FeB2 (Pnma) was studied in Boltzmann equation in r2SCAN, where its relative coherence contribution to the lattice thermal conductivity at 300 K (BTE, r2SCAN) equals 0.40 %, its ratio of largest to smallest principal lattice thermal conductivity at 300 K from the phonon Boltzmann equation at the r²SCAN level equals 1.13, its 300 K lattice thermal conductivity (LTC) in the lowest-κ direction from r2SCAN Boltzmann transport calculations equals 50.58 W/(m K), its average frequency-normalised phonon linewidth at 300 K (Boltzmann transport, r2SCAN) equals 0.41 % and its r²SCAN-calculated mean κph at 300 K equals 53.1 W/(m K).
Within HSE06, Zn2SiO4-III (Pnma) is found to have a calculated band gap of 4.69 eV. In the lab, Zn2SiO4 (willemite, R-3) shows a band gap of 5.4 eV.
Within r2SCAN+rVV10, La4P3Se (Cmmm) is found to have a calculated density of 5.44 g cm⁻³, an energy relative to competing phases of 0 meV per atom, a crystal binding energy relative to isolated atoms of 5.77 eV per atom and a DOS at EF of 0.25 per eV per atom.
The (0001) surface of Zr5Al3C (P63/mcm) was studied in r²SCAN, where its γ_surf equals 1.93 J/m2.
Within r²SCAN, AgAlCl6Cs2 (Fm-3m) is found to have a V/N of 26.8 Å^3/atom.
Cd2O8Pd3 (C2/m) was studied in r2SCAN+U, where its calculated band gap equals 1.30 eV.
Ru3SiV2 (P-3m1) was studied in Meep, on r2SCAN, where its contrast for dense lines and spaces on the mask equals 91.4 % and its mask ΔBF between two pitches equals 11.2 nm.
Within r²SCAN, HoPtGa (Pnma) is found to have a vF of 5.15 10⁵ m/s.
Br6SeTl2 (I4/m) was studied in HSEsol, where its V/N equals 30.1 Å^3/atom.
Within HSE06, InAlSb2 (I-42d) is found to have a calculated band gap of 1.26 eV.
BrHSr (P4/nmm) was studied in HSE06, where its calculated band gap equals 4.79 eV.
Within r2SCAN+rVV10, CdMg2Te3 (Imm2) is found to have a magnetic moment per atom of 0.00 Bohr magnetons per atom.
S2SbSc4 (Cmcm) was studied in r2SCAN+rVV10, for the best-conducting or the mean polarisation (remark: above a zero of ε1 at 0.33 eV that is too damped to count), where its lowest plasmon energy ħω_p (highest-conductivity or averaged polarization) equals 17.23 eV.
Within r2SCAN+rVV10, averaged at 300 K, O6Sn5 (P21/c) is found to have a ⟨mh*⟩ of 0.81 m0.
SiSn2Ti6 (P-62m) was studied in r²SCAN, where its calculated band gap equals 0.00 eV.
Within the Boltzmann equation for a metal (r2SCAN, scaled by Ziman's formula, with PBEsol's spin-orbit correction), GeSiTe3 (P-31m) is found to have an electrical resistivity due to phonon scattering at 77 K in the Ziman approximation, using r2SCAN with any correction for spin-orbit interaction of 25.65 uOhm cm.
Within r²SCAN, BaTaSe3 (P63/mmc) is found to have a calculated density of 6.91 g cm⁻³, an energy relative to competing phases of 4 meV per atom, a crystal binding energy relative to isolated atoms of 5.04 eV per atom and a DOS at EF of 0.26 per eV per atom.
Within r²SCAN, Hf3Ni3Sb4 (I-43d) is found to have a magnetic moment per atom of 0.00 Bohr magnetons per atom.
Within r²SCAN, the (11-20) surface of InO3Si (P-31m) is found to have a γ_surf of 1.04 J/m2.
Within r2SCAN, at 300 K with vibrations, Al2OSc6 (Fm-3m) is found to have a r2SCAN volume at 300 K including vibrational effects of 19.37 Å^3/atom.
CuMnO4V (Cmcm) was studied in r2SCAN+U+rVV10, where its formation enthalpy equals -1.94 eV per atom.
Within r²SCAN, Ga2SiSe (I-42d) is found to have an aa component of the lattice thermal conductivity tensor at 300 K (BTE with r2SCAN force constants) of 11.82 W/(m K), a κ_lat,b (300 K, BTE, r2SCAN) of 11.82 W/(m K), a κL along c at 300 K (r2SCAN-BTE) of 10.74 W/(m K), a Λ at κ_cum/κL = 0.5 (r2SCAN phonon BTE, 300 K) of 114.2 nm, an isotope-pure κph at T = 300 K, averaged over directions (BTE, r2SCAN) of 11.74 W/(m K) and a relative weight of four-phonon processes in the scattering of heat-conducting phonons at 300 K (r2SCAN Boltzmann transport) of 9.1 %.
CNTi2 (P4/mmm) was studied in time-dependent r2SCAN, where its main EELS peak energy (TDDFT) equals 24.7 eV.
CaLaCoNbO6 (Pc) was studied in Boltzmann equation in r2SCAN+U (remark: without scattering by spins), where its ratio of maximum to minimum directional lattice thermal conductivity at 300 K from the Boltzmann transport equation with r2SCAN+U equals 1.21, its lattice thermal conductivity along the least conductive direction at 300 K (BTE, r2SCAN+U) equals 2.60 W/(m K) and its isotropically averaged lattice contribution to the thermal conductivity at 300 K (DFT+U, r2SCAN functional) equals 2.93 W/(m K).
CaGe3Sr4 (I4/mcm) was studied in r²SCAN, where its calculated density equals 3.96 g cm⁻³, its energy relative to competing phases equals 12 meV per atom, its crystal binding energy relative to isolated atoms equals 3.30 eV per atom and its DOS at EF equals 0.10 per eV per atom.
Within r²SCAN, the (10-11) surface of Co2NiV (R-3m) is found to have a γ_surf of 2.77 J/m2.
Within an independent-particle absorption spectrum (r2SCAN+rVV10, shifted to G0W0's gap), S2SeZn3 (Cc) is found to have an Abbe's number of 19.8, a photon energy at α = 1 × 10⁴ cm⁻¹ of 3.41 eV, a static birefringence Δn (IPA) of 0.000, a difference in optical absorption threshold between polarizations of 0.04 eV, a long-wavelength refractive index (IPA) of 2.31 and an IPA optical dielectric constant of 5.34.
MoO6Y3 (R-3) was studied in Boltzmann equation in r2SCAN+U, where its coherence fraction κC/κL at 300 K (r2SCAN+U, BTE) equals 2.98 % and its average frequency-normalised phonon broadening at 300 K from r2SCAN+U Boltzmann transport calculations equals 1.09 %.
MnGa4O8 (C2/m) was studied in r²SCAN, where its lowest Γ-point optical vibrational wavenumber equals 110 cm⁻¹.
Within r²SCAN, InNd4Te3 (I4/mmm) (remark: 4f moments left out) is found to have a magnetic moment per atom of 0.00 Bohr magnetons per atom.
Within HSE06, wurtzite CdS (temperature: 300) is found to have a BTE-calculated κ_latt in the direction of easiest heat flow at 300 K (DFT-HSE06) of 17.77 W/(m K), an average lattice thermal conductivity without isotope scattering at 300 K from the Boltzmann transport equation using HSE06 of 17.49 W/(m K), a 4ph share of the total scattering rate of heat-carrying phonons at 300 K (HSE06 phonon BTE) of 30.4 %, a HSE06 BTE mean free path Λ50 at 50% thermal conductivity accumulation at 300 K of 193.9 nm, a HSE06 lattice thermal conductivity in the a direction at 300 K from the phonon BTE of 16.17 W/(m K) and a lattice thermal conductivity κb at 300 K from HSE06 BTE calculations of 16.17 W/(m K). When it is measured, the thermal conductivity is 14 W/(m K) (greenockite, in the basal plane).
ScB3O6 (Ibam) was studied in r²SCAN, where its K0 equals 166 GPa.